DFT results

Calculations on the decomposition of chemisorbed or physisorbed CHNH2 to surface-bound CNH2 and H on Al/Ni-terminated NiAl(110) with RPBE//rev-vdW-DF2 yield a transition-state energy relative to the adsorbed reactant of 0.81 eV.
Calculations on a Ga atom (bonded to 4 O; 3.34 Å from the defect) at an O vacancy holding one H (charge +1; as H on metal; the missing O was bonded to 1 In and 2 Ga; nearest metals Ga at 1.9 Å, In at 2.5 Å, Ga at 2.9 Å, Ga at 2.9 Å and Ga at 3.3 Å) in amorphous In-Ga-Zn-O (In:Ga:Zn = 1:4:1) with r2SCAN (remark: such values missed their lab check; a learned potential made the glass) yield a ⁷¹Ga quadrupole coupling constant (C_Q) of 16.0 MHz and a ηQ of 0.76.
With HSE06-D3(BJ)//r²SCAN+rVV10, we obtain for the etch step (*Si)SiF3 + F(g) → *Si• + SiF4(g) (F• breaking the last Si-Si back bond; once the site has reacted with 2 HF) on mono-H-terminated Si(110), one H per top-layer Si (1.25 nm² cell) (remark: not checked against measurements) a ΔEr from isolated reactants to desorbed products of -5.03 eV, a reaction energy before product desorption, relative to the separated reactants of -5.30 eV and an energy of the desorbed gaseous product relative to its adsorbed state of 0.27 eV.
Calculations on LaAlGe (space group I41md) (r2SCAN structure) with r²SCAN + Boltzmann transport with a constant mean free path (remark: this method missed its lab check; the bands' parts of the mean Hall coefficient nearly cancel, so unequal scattering could change even its sign) yield a weak-field ordinary Hall coefficient at 295 K with the magnetic field along the a axis of -18.5 ×10⁻¹⁰ m³/C, an ordinary weak-field Hall coefficient at 295 K with the field along the c axis (negative for electron-like carriers) of 38.7 ×10⁻¹⁰ m³/C and an ordinary Hall effect (OHE) coefficient averaged over orientations at 295 K (weak field, negative for electrons) of 0.536 ×10⁻¹⁰ m³/C.
With RPBE, we obtain for the Al adatom on Al2Ca(311) (C15 phase, Ca-terminated) (ideal cut, lowest-energy termination) (remark: the same calculation in r2SCAN missed its lab check on pure metals' adatoms; a lower path may exist; this ideal face wouldn't be stable in equilibrium) a migration energy perpendicular to [0-11] of 1.33 eV.
Calculations on the formation of cyclo[CCHCHCHCHCH]* and OH* from C6H6* and O* on the (211) surface of rhodium with r²SCAN+rVV10//rev-vdW-DF2 (remark: not checked against measurements; the slab's lower magnetic state isn't used) yield an energy change of the surface reaction, each species adsorbed on its own of -0.08 eV.
Calculations on a free-standing (-101) film of 8 cation layers cut from monoclinic (P21/c) HfO2 (with 1 × (O added as a peroxide) on each face per 35 Å² cell) with HSE06 on r²SCAN+rVV10 geometries (remark: this method missed its lab check; the k-mesh can miss a band edge) yield an ionization energy from the bulk VBM averaged over both surfaces of 9.18 eV.
With ωB97M-V/SMD//B3LYP-D4 with no outer waters, we obtain for aqueous [Ce(C3H2O4)(H2O)8]⁺ (tricapped trigonal prismatic, doublet, ligand bound by 1 carboxyl O; ligand, in any protonation state: malonate) an IAO partial charge of Ce of 1.46 e, an intrinsic atomic orbital charge on the malonate ligand of -1.48 e, a mean q_IAO per H₂O ligand of 0.13 e, an IAO partial charge of the most positively charged hydrogen atom of 0.427 e and a spin population ρs(Ce) of 1.01.